Simulation summary

AlN(0001), with OH on three in four of the top Al atoms and H2O on the rest, surface O atom (bonded to 2 H and Al; donating 2 H bonds to O; level with the adsorbate-free surface's top heavy atom; O-Al 1.82 Å) beside reacted acetic acid (split into C2H3O2 (on Al) and H (on O)), coverage 1.00 per nm²
functional: r²SCAN+rVV10
remark: the slab has an unscreened polarization field; the surface is metastable, as it has a lower form; other products may be lower
distance from O to its nearest bonded H neighbour: 1.02 Å
largest bond length d(O–H): 1.03 Å
minimum d(H···A) for hydrogen bonds donated to O: 1.50 Å